CaZn (space group Cmcm) by r2SCAN meta-GGA => Ca root mean square displacement (1D RMSD) at 298 K 0.124 Å, Zn root mean square displacement (1D RMSD) at 298 K 0.128 Å
Ba2MgGa2As4 (space group C2/m) by r2SCAN+rVV10 => Ba root mean square displacement (1D RMSD) at 298 K 0.112 Å, Mg root mean square displacement (1D RMSD) at 298 K 0.152 Å, Ga root mean square displacement (1D RMSD) at 298 K 0.105 Å, As root mean square displacement (1D RMSD) at 298 K 0.101 Å
MgNH (magnesium imide) (space group P6/m) by r2SCAN meta-GGA => Mg root mean square displacement (1D RMSD) at 298 K 0.103 Å, N root mean square displacement (1D RMSD) at 298 K 0.100 Å, H root mean square displacement (1D RMSD) at 298 K 0.212 Å
NiAl3 (space group Pnma) by r2SCAN meta-GGA => Ni root mean square displacement (1D RMSD) at 298 K 0.069 Å, Al root mean square displacement (1D RMSD) at 298 K 0.084 Å
Sr3Si2As4 (space group C2/c) by r2SCAN+rVV10 => Sr root mean square displacement (1D RMSD) at 298 K 0.103 Å, Si root mean square displacement (1D RMSD) at 298 K 0.088 Å, As root mean square displacement (1D RMSD) at 298 K 0.093 Å
Cr3Se3S (space group Cm) by r2SCAN meta-GGA => Cr root mean square displacement (1D RMSD) at 298 K 0.082 Å, Se root mean square displacement (1D RMSD) at 298 K 0.083 Å, S root mean square displacement (1D RMSD) at 298 K 0.085 Å
La4Ce3YN8 (space group R-3m) by r2SCAN meta-GGA => La root mean square displacement (1D RMSD) at 298 K 0.070 Å, Ce root mean square displacement (1D RMSD) at 298 K 0.065 Å, Y root mean square displacement (1D RMSD) at 298 K 0.069 Å, N root mean square displacement (1D RMSD) at 298 K 0.094 Å
wurtzite-derived beryllium silicon nitride by r2SCAN meta-GGA => Be root mean square displacement (1D RMSD) at 298 K 0.065 Å, Si root mean square displacement (1D RMSD) at 298 K 0.047 Å, N root mean square displacement (1D RMSD) at 298 K 0.053 Å
EuAl2S4 (space group Cccm) by r2SCAN meta-GGA => Eu root mean square displacement (1D RMSD) at 298 K 0.110 Å, Al root mean square displacement (1D RMSD) at 298 K 0.096 Å, S root mean square displacement (1D RMSD) at 298 K 0.100 Å
K6Si2O7 (space group P21/c) by r2SCAN meta-GGA => K root mean square displacement (1D RMSD) at 298 K 0.127 Å, Si root mean square displacement (1D RMSD) at 298 K 0.087 Å, O root mean square displacement (1D RMSD) at 298 K 0.131 Å
Ca2BrClF2 (space group P4mm) by r2SCAN+rVV10 => Ca root mean square displacement (1D RMSD) at 298 K 0.099 Å, Br root mean square displacement (1D RMSD) at 298 K 0.104 Å, Cl root mean square displacement (1D RMSD) at 298 K 0.110 Å, F root mean square displacement (1D RMSD) at 298 K 0.100 Å
Ag2Sc2HfS6 (space group P-31m) by r2SCAN meta-GGA => Ag root mean square displacement (1D RMSD) at 298 K 0.193 Å, Sc root mean square displacement (1D RMSD) at 298 K 0.092 Å, Hf root mean square displacement (1D RMSD) at 298 K 0.094 Å, S root mean square displacement (1D RMSD) at 298 K 0.093 Å
ZnNi2F6 (space group P42/mnm) by r2SCAN+U => Zn root mean square displacement (1D RMSD) at 298 K 0.080 Å, Ni root mean square displacement (1D RMSD) at 298 K 0.074 Å, F root mean square displacement (1D RMSD) at 298 K 0.099 Å
Ca3AlN3 (space group P21/c) by r2SCAN meta-GGA => Ca root mean square displacement (1D RMSD) at 298 K 0.087 Å, Al root mean square displacement (1D RMSD) at 298 K 0.066 Å, N root mean square displacement (1D RMSD) at 298 K 0.086 Å
Cu3PSe3S (space group Cm) by r2SCAN meta-GGA => Cu root mean square displacement (1D RMSD) at 298 K 0.128 Å, P root mean square displacement (1D RMSD) at 298 K 0.086 Å, Se root mean square displacement (1D RMSD) at 298 K 0.097 Å, S root mean square displacement (1D RMSD) at 298 K 0.097 Å
La2TiO5 (space group Pnma) by r2SCAN meta-GGA => La root mean square displacement (1D RMSD) at 298 K 0.072 Å, Ti root mean square displacement (1D RMSD) at 298 K 0.077 Å, O root mean square displacement (1D RMSD) at 298 K 0.093 Å
NaBa3TaO6 (space group R-3c) by r2SCAN meta-GGA => Na root mean square displacement (1D RMSD) at 298 K 0.108 Å, Ba root mean square displacement (1D RMSD) at 298 K 0.085 Å, Ta root mean square displacement (1D RMSD) at 298 K 0.065 Å, O root mean square displacement (1D RMSD) at 298 K 0.095 Å
Zr2Pd2GaBi (space group I-42d) by r2SCAN meta-GGA => Zr root mean square displacement (1D RMSD) at 298 K 0.071 Å, Pd root mean square displacement (1D RMSD) at 298 K 0.075 Å, Ga root mean square displacement (1D RMSD) at 298 K 0.081 Å, Bi root mean square displacement (1D RMSD) at 298 K 0.071 Å
BaSr2O3 (space group P-3m1) by r2SCAN meta-GGA => Ba root mean square displacement (1D RMSD) at 298 K 0.089 Å, Sr root mean square displacement (1D RMSD) at 298 K 0.081 Å, O root mean square displacement (1D RMSD) at 298 K 0.096 Å
Li6Si2O7 (space group P-421m) by r2SCAN meta-GGA => Li root mean square displacement (1D RMSD) at 298 K 0.114 Å, Si root mean square displacement (1D RMSD) at 298 K 0.065 Å, O root mean square displacement (1D RMSD) at 298 K 0.094 Å
Na3GaS3 (space group P21/c) by r2SCAN meta-GGA => Na root mean square displacement (1D RMSD) at 298 K 0.166 Å, Ga root mean square displacement (1D RMSD) at 298 K 0.120 Å, S root mean square displacement (1D RMSD) at 298 K 0.145 Å
Mg3Ni20P6 (space group Fm-3m) by r2SCAN meta-GGA => Mg root mean square displacement (1D RMSD) at 298 K 0.087 Å, Ni root mean square displacement (1D RMSD) at 298 K 0.080 Å, P root mean square displacement (1D RMSD) at 298 K 0.065 Å
Cs2AgNbS4 (space group Fddd) by r2SCAN+rVV10 => Cs root mean square displacement (1D RMSD) at 298 K 0.179 Å, Ag root mean square displacement (1D RMSD) at 298 K 0.177 Å, Nb root mean square displacement (1D RMSD) at 298 K 0.124 Å, S root mean square displacement (1D RMSD) at 298 K 0.155 Å
TbCoO3 (terbium cobaltate) (space group Pnma) by r2SCAN+U => Tb root mean square displacement (1D RMSD) at 298 K 0.060 Å, Co root mean square displacement (1D RMSD) at 298 K 0.050 Å, O root mean square displacement (1D RMSD) at 298 K 0.068 Å